DFT results

Measurements on LiBr (Fm-3m) find a formation enthalpy of -83.7 kcal/mol, or -1.81 eV/atom (single crystal, 298 K). PBE+D3(BJ) gives rock-salt LiBr (Fm-3m) an energy of formation of -1.83 eV per atom.
r2SCAN meta-GGA gives Ti4MoC2N3 (R3m, #160) an energy of formation of -1.35 eV per atom.
WC predicts that LaZn2InAs (P4/nmm, #129) has an energy of formation of -0.43 eV per atom.
r2SCAN meta-GGA predicts that In7AlP7As (Pm, #6) has an energy of formation of -0.40 eV per atom.
DFT (PBEsol) predicts that CdHgZnS3 (P3m1, #156) has an energy of formation of -0.50 eV per atom.
MACE-MPA-0 (machine-learned potential) predicts that HfNb2CN2 (P3m1, #156) has an energy of formation of -1.09 eV per atom.
AM05 predicts that Ba2AlNbO6 (barium aluminum niobate) (P4/mmm, #123) (remark: doubtful: it includes the strain energy of another functional's geometry) has an energy of formation of -2.87 eV per atom.
rSCAN predicts that LaScO3 (lanthanum scandate) (P3m1, #156) (remark: doubtful: it includes the strain energy of another functional's geometry) has an energy of formation of -3.66 eV per atom.
In experiments on ZrN (Fm-3m), the formation enthalpy is -87 kcal/mol (298 K). DFT (PBEsol) gives ZrN (P63/mmc) an energy of formation of -1.92 eV per atom.
PBE+D3(BJ) gives Rb5PCl2 (P4/mmm, #123) an energy of formation of -0.99 eV per atom.
DFT-LDA predicts that K4AsI (I4/mmm) has an energy of formation of -0.77 eV per atom.
SCAN gives TiTaRuCu (P4mm) (remark: doubtful: it includes the strain energy of another functional's geometry) an energy of formation of -0.35 eV per atom.
r2SCAN meta-GGA gives ZnSnO3 (P2/c) an energy of formation of -1.58 eV per atom.
PET-OMat-S (machine-learned potential) gives In2GaSb3 (Imm2, #44) an energy of formation of -0.11 eV per atom.
vdW-DF2 predicts that AgBeN (P2_1/c, #14) (remark: doubtful: it includes the strain energy of another functional's geometry) has an energy of formation of -0.26 eV per atom.
LAK gives In3BP2As2 (Pmm2) an energy of formation of -0.17 eV per atom.
r²SCAN+rVV10 gives PbSiAs2 (R3m, #160) an energy of formation of 0.05 eV per atom.
DFT (PBE) gives Ba2ZrHfO6 (P4/mmm, #123) (remark: doubtful: it includes the strain energy of another functional's geometry) an energy of formation of -3.35 eV per atom.
PET-MAD-S 1.6 (machine-learned potential) gives InGa3C3 (P-6m2) an energy of formation of 0.57 eV per atom.
PBE+U gives Gd2CoAl3 (P63/mmc) an energy of formation of -0.44 eV per atom.
DFT-LDA predicts that FeBi2SnO6 (Cm, #8) (remark: not the ground state; doubtful: it includes the strain energy of another functional's geometry) has an energy of formation of -1.27 eV per atom.
DFT (PBE) gives a sheet of MgCl2 an energy of formation of -1.83 eV per atom.
DFT (PBE) gives Na2TaNbO6 (R3, #146) an energy of formation of -2.57 eV per atom.
DFT (PBE) predicts that niobium iron antimonide half-Heusler (remark: doubtful) has an energy of formation of -0.36 eV per atom.
DFT-LDA gives L12 Ag3Au (Pm-3m) (remark: doubtful: it includes the strain energy of another functional's geometry) an energy of formation of -0.04 eV per atom.
DFT (PBEsol) gives Pb2Sn2S3Se (Cm, #8) an energy of formation of -0.50 eV per atom.
RPBE gives Sn2ZrTiO6 (P4mm) (remark: doubtful: it includes the strain energy of another functional's geometry) an energy of formation of -2.12 eV per atom.
In the lab, SiS2 (Ibam) shows a formation enthalpy of -250.6 kJ/mol (298 K). r²SCAN+D3(BJ) predicts that tetragonal silicon disulfide has an energy of formation of -0.81 eV per atom.
In experiments on SiO2 (Fd-3m), the formation enthalpy is -905.5 kJ/mol (high cristobalite, 298 K). DFT (PBEsol) predicts that beta-cristobalite silica (Fd-3m, #227) (remark: doubtful: it includes the strain energy of another functional's geometry) has an energy of formation of -2.73 eV per atom.
DFT (PBEsol) predicts that VHfZrNbO8 (I-4, #82) (remark: doubtful: it includes the strain energy of another functional's geometry) has an energy of formation of -3.03 eV per atom.
DFT (PBE) gives AlB4N5 (R3m, #160) (remark: doubtful: it includes the strain energy of another functional's geometry) an energy of formation of -1.03 eV per atom.
rev-vdW-DF2 gives Ge2SbBiTe5 (P3m1, #156) an energy of formation of -0.14 eV per atom.